First-principles data

| Compound | Space group | System | Theory | Remark | Result |
|---|---|---|---|---|---|
| Cd4Te3Se | R3m | - | HSE06 with spin–orbit coupling | - | number density of carriers of each sign without doping at 600 K 1.4e+15 cm^-3; number density of carriers of each sign without doping at 900 K 5.3e+16 cm^-3 |
| K2CN2 | C2/m | - | DFT-r2SCAN | - | average on-site force constant of K 42 N/m; average on-site force constant of C 833 N/m; average on-site force constant of N 445 N/m |
| C6H12Li2O12S2 | P-1 | - | r2SCAN+rVV10 | without LO-TO splitting | ω_max(Γ) 3678 1/cm |
| Cu2(OH)3Cl | Pnma | at 300 K | DFT-r2SCAN | - | intragrain lattice thermal conductivity along a for a grain size of 100 nm 3.9 W/m-K; lattice thermal conductivity along the b axis within a single 100 nm grain 2.9 W/m-K; κL along c in a single 100 nm grain 2.2 W/m-K |